Computed values

With r²SCAN + dilute-defect thermodynamics, we obtain for the V_Ni defect in NiSi₂ in Fm3̄m, cubic (remark: this method missed its lab check on diffusion in compounds; which defect holds an off-stoichiometry is unsure) an E_f^eff (300 °C, stoichiometric) of 0.61 eV, an apparent activation energy of defect formation at 300 °C for a 0.2 at.% Ni excess of 1.51 eV and an apparent activation energy of defect formation at 300 °C for a 0.2 at.% Si excess of 0.02 eV.
Calculations on the second transition state in the aqueous oxidation of the Si-Ge bond of Si(OH)3-GeH3 (a cluster model of SiGe) by peracetic acid (3 further explicit waters, etchant at 1 mol/L, multistep oxidation; at this point: H transfer) with B3LYP-D4/C-PCM yield a length of the Si–Ge bond to the leaving group of 2.420 Å and a modulus of the imaginary frequency ωi of 567 1/cm.
Calculations on cyclo[CH₂CHCHCHCHCH] adsorbed on Si-terminated C54-TiSi₂(111) with r²SCAN+rVV10//rev-vdW-DF2 (remark: the same calculation in rev-vdW-DF2 missed its lab check) yield a ΔEf [CH₄(g)/H₂(g) reference] of 7.01 eV.
With r2SCAN, we obtain for a Ga atom (neighbours O at 1.83, 1.84 and 1.86 Å; H at 1.60 Å; nearest metal Zn at 2.87 Å; 1.6 Å from the defect) at an O vacancy holding one H (charge +1; as H on metal; the missing O was bonded to 1 In, 1 Ga and 1 Zn; nearest metals Ga at 1.7 Å, Zn at 2.1 Å, In at 2.3 Å, Zn at 2.8 Å and Zn at 3.0 Å) in amorphous InGaZnO4 (remark: such values missed their lab check; a learned potential made the glass) a quadrupole interaction constant C_Q of the ⁷¹Ga nucleus of -10.5 MHz and an asymmetry parameter of the nuclear quadrupole interaction of 0.82.
With r2SCAN, we obtain for the (C_N–Ge_Si) defect complex in β-Si₃N₄ in P6₃/m, hexagonal (charge -1, on the N site with 3 Si at 1.73 to 1.74 Å, atom: Si with 1 C at 1.73 Å and 3 N at 1.75 to 1.76 Å, 1.7 Å from the defect) a ground-state Bader charge of Si of 3.05 e and a shift in the QTAIM atomic charge of Si from its value in the defect-free crystal of -0.06 e.
Calculations on the C_O defect in alpha-Al₂O₃ in R3̄c, rhombohedral (q = 0, point group C2) with RPBE at r²SCAN's lattice yield an interatomic distance d_C–Al from the defect C, averaged over 2 adjacent Al atoms of 1.924 Å.
With ωB97X-D3(BJ), we obtain for gaseous Ta(OMe)3⁻ (doublet, anion of: trimethoxotantalum) (remark: the ion is at best metastable) a Ta partial atomic charge (Hirshfeld) of 0.05 e, an algebraically smallest sum of Hirshfeld atomic charges over one CH₃O ligand of -0.38 e, a highest sum of Hirshfeld atomic charges within one methoxide ligand of -0.33 e, a Hirshfeld spin population on the Ta atom of 0.92, a min. Hirshfeld spin population of one OCH3 group of 0.01 and a max. Hirshfeld spin population of one OCH3 group of 0.07.
With rev-vdW-DF2//r²SCAN+rVV10, we obtain for the reaction Sn* + 4 F* + H2(g) → Sn vacancy + SnHF3(g) + HF(g) at a top Sn atom (originally bonded to 5 O and 1 F) on fluorinated rutile SnO2(110), with 9.3 F per nm² (1.29 nm² cell) (remark: r2SCAN+rVV10 missed its lab check on which materials etch; sensitive to the slab's thickness) an overall reaction energy per removed atom of 4.76 eV.
Calculations on substitutional S at a site 4.3 Å below the Rh(111) surface with BEEF-vdW on rescaled rev-vdW-DF2 geometries (remark: the same calculation in rev-vdW-DF2 missed its lab check on pure metals) yield a formation energy of substitutional S on the Rh site relative to H₂S(g) − H₂(g) and Rh(s) of 1.15 eV.
Calculations on the reaction O-H* + SiMe3(NHSiMe3) → O-SiMe2(NHSiMe3)* + CH4 (first ligand exchange) on α-cristobalite SiO2(101) with 4.9 single silanols per nm² (1.63 nm² cell) with HSE06-D3(BJ)//r²SCAN+rVV10 with a ωB97M-V cluster correction (remark: r2SCAN+rVV10 missed its lab check on barriers) yield an activation energy Ea measured from the adsorbed state of 1.97 eV, an E(TS) − E(separated reactants) of 0.94 eV, a reverse activation barrier Ea,r with respect to the adsorbed products of 3.39 eV and an overall energy barrier including desorption (largest rise from any state to a subsequent one) of 1.97 eV.
Calculations on the etch step CCl4(g) → CCl3 (on 2 Zr) + Cl (on 1 Zr), where the CCl3 is held only through its Cl, with no bond from its C to the surface (CCl4 breaking its C-Cl bond) on bare ZrN(100) (1.36 nm² cell) with r²SCAN+rVV10 (remark: not checked against measurements; no saddle was found) yield an ETS − EIS of 0.00 eV.
With HSE06, we obtain for CsCl-type RhAl (relaxed using the r2SCAN functional) a ⟨vF⟩ of 9.98 ×10⁵ m/s.
Calculations on Mo(CO)6 adsorbed on a full inhibitor layer of trimethoxy(phenyl)silane (bound by SiPh(OMe)3 → SiC9H13O3* + ½ H2; 1.3 per nm²), less one molecule per cell, on clean Mo(110) (cell footprint 1.54 nm²) with r²SCAN+rVV10 (remark: not checked against measurements; the adsorbed molecule has taken so much charge that it has all but reacted) yield a molecular ΔE_ads (negative for binding) of -5.32 eV.
Calculations on the reaction RuCpEt(CO)2 → C9H9O2Ru* + H* (by C-H scission; RuCpEt(CO)2 = dicarbonyl(cyclopentadienyl)(ethyl)ruthenium) at a full inhibitor layer of (dimethylamino)trimethylsilane (bound by SiMe3(NMe2) → SiC5H14N* + ½ H2; 1.9 per nm²) on clean Ru(0001) (1.57 nm² supercell, gas pressure 10 Pa) with transition-state theory on rev-vdW-DF2//r²SCAN+rVV10 (remark: not checked against measurements; an unconfirmed saddle; assumes that the H is carried off; the inhibitors move aside, over an unknown barrier; with estimated vibrations) yield a log10 of the net rate per site in s⁻¹ at 150 °C, ignoring competing reactions of -8.0, a log10 of the net rate per site in s⁻¹ at 250 °C, ignoring competing reactions of -7.1 and a log10 of the net rate per site in s⁻¹ at 350 °C, ignoring competing reactions of -6.4.
Calculations on an In atom (neighbours O at 2.05, 2.09, 2.14, 2.18 and 2.32 Å; nearest metal Zn at 2.99 Å; 2.54 Å from the defect) at an O vacancy (charge +2; the missing O was bonded to 3 In and 1 Zn; nearest metals Zn at 2.1 Å, In at 2.2 Å, In at 2.5 Å, In at 2.7 Å and Zn at 3.4 Å) in amorphous In-Zn oxide (In:Zn = 1:1) with LAK on r²SCAN geometries (remark: such values missed their lab check, which had only other elements; a learned potential made the glass) yield a ¹¹⁵In nuclear quadrupole coupling constant (C_Q) of -258 MHz and an asymmetry parameter of the nuclear quadrupole interaction of 0.68.
Calculations on the gas-phase dissociative ionization e⁻ + Rh(NMe2)2 → Rh(NMe2)⁺ + NMe2 + 2 e⁻ with r²SCAN-D4//ωB97X-D3(BJ) (remark: not checked against measurements; a ground state's spin is unsure) yield a reaction threshold energy from thermochemistry at 0 K of 9.45 eV.